Computed values

Q: What does r²SCAN+rVV10 with HSE06 band edges give for P63/mmc TaS2(0001) on R-3m Bi2Te2S(0001) (remark: this method failed a lab check: a barrier's change between two metals on one substrate)?
A: The electron barrier is 0.21 eV and the hole barrier is -0.08 eV.

Q: What does r²SCAN+rVV10 with HSE06 band edges give for MgO(100) with an YZn(110) overlayer (remark: this method failed a lab check: a barrier's change between two metals on one substrate)?
A: The electron barrier is 2.16 eV.